As2Te2S [R-3m]; r2SCAN+D4; formation energy: -0.03 eV per atom
sodium lutetium fluoride [Cmc21]; r2SCAN+rVV10; formation energy: -3.84 eV per atom
La10Dy2Al3Sn [P4/mmm]; r²SCAN; formation energy: -0.29 eV per atom
Hg2BrF3 [P3m1]; r2SCAN+D4; formation energy: -1.28 eV per atom
PbCsPO4 [Pnma]; r²SCAN; formation energy: -2.21 eV per atom
SbAsOSe2 [P21/c]; r2SCAN+D4; formation energy: -0.55 eV per atom
Li5K5Sb2 [P3m1]; r²SCAN; formation energy: -0.44 eV per atom
Be2B2O3 [I41/amd]; r²SCAN; formation energy: -1.94 eV per atom
TeCl [R-3m]; r2SCAN+D4; formation energy: -0.38 eV per atom
Ca4Rh3H12 [Im-3m]; r²SCAN; formation energy: -0.67 eV per atom
ScRbS2 [R-3m]; r2SCAN+rVV10; formation energy: -2.02 eV per atom
CuEuCl4 [Fddd]; r2SCAN+rVV10; formation energy: -1.87 eV per atom
LuBF6 [Pnma]; r²SCAN; formation energy: -3.70 eV per atom
NaKH2 [R-3m]; r2SCAN+rVV10; formation energy: -0.27 eV per atom
PbBaTeO6 [P312]; r²SCAN; formation energy: -1.65 eV per atom
MgB2O4 [Pbcn]; HSE; formation energy: -2.59 eV per atom
NaAu5Ga3 [C2]; r²SCAN; formation energy: -0.20 eV per atom
orthorhombic dichromium boride; GGA-PBEsol; formation energy: -0.42 eV per atom
PdNb2 [Fmmm]; r²SCAN; formation energy: -0.24 eV per atom
BaCO3 [R-3c]; r2SCAN+rVV10; formation energy: -2.41 eV per atom; vs lab value: BaCO3 (witherite, Pnma): formation enthalpy = -1216.3 kJ/mol (298 K)
AuPd3H [Pm-3m]; r²SCAN; formation energy: -0.09 eV per atom
fluorite-type cobalt fluoride; HSE; formation energy: -2.45 eV per atom; vs lab value: CoF2 (tetragonal, P42/mnm): formation enthalpy = -2.3 eV/atom
Li2MgZnSb2 [I-42d]; optB86b-vdW; formation energy: -0.46 eV per atom
Na2PtP [R3m]; r²SCAN; formation energy: -0.53 eV per atom
Rh4Sc5Lu [P4/mmm]; r²SCAN; formation energy: -0.82 eV per atom
Ni3Si7P10 [C222]; r²SCAN; formation energy: -0.28 eV per atom
LiKSe3 [Cmc21]; r2SCAN+rVV10; formation energy: -0.81 eV per atom
SnCd2Rh3 [P-3m1]; GGA-PBEsol; formation energy: -0.32 eV per atom
Th2YbLa2 [R-3m]; r²SCAN; formation energy: 0.05 eV per atom
RbPb2Nb3O10 [Pc]; r²SCAN; formation energy: -2.49 eV per atom
In2Te [P-3m1]; r2SCAN+rVV10; formation energy: -0.21 eV per atom; vs lab value: In2Te (phase not stated): formation enthalpy = -19 kcal/mol (298 K)
AuBa2 [Pnma]; r²SCAN; formation energy: -0.52 eV per atom